First-principles data

[PBE] Ta2O5 [Cmmm], (010) surface plane, t_film = 13.0 Å: ionization potential = 5.58 eV
[r²SCAN] cubic Laves phase LuAl2 [Fd-3m], neutral Al vacancy, 24-atom cell, Al-rich: formation energy = 2.22 eV